| Compound | Symmetry | Case | Theory | V/N [Å^3/atom] |
|---|---|---|---|---|
| tetragonal Al4N2PAs | I-42m | - | SevenNet-l3i5 (machine-learned potential) | 15.2 |
| NaCuC2 | P4/mmm | -0.5% uniaxial strain along [100] | r²SCAN | 17.0 |